hexagonal Ti₄Al₃ in P6/mmm, No. 191 | HISS | calculated band gap 0.00 eV
ScIn2S4 in Imma | HSE06 | calculated band gap 0.00 eV
BaNi2Al2 in C2/m | HSE06 | calculated band gap 0.00 eV
tetragonal FePdCu₂ in P4mm, No. 99, -2% uniaxial strain along [100] | LDA | calculated band gap 0.00 eV